AlGeTe3 [P-31m, No. 162]; vdW-DF2; hole effective mass (harmonic mean over directions): 0.346 m_0
GeO2 [P21/c]; HSE06 hybrid DFT (remark: doubtful); hole effective mass (harmonic mean over directions): 6.052 m_0
delafossite CuGaO2 [R-3m], +1.12% shear strain between [1-100] and [0001]; DFT (PBEsol) (remark: doubtful); hole effective mass (harmonic mean over directions): 1.542 m_0
HfO4Sn [P-4m2, No. 115], at 12 GPa; r2SCAN meta-GGA; hole effective mass (harmonic mean over directions): 1.491 m_0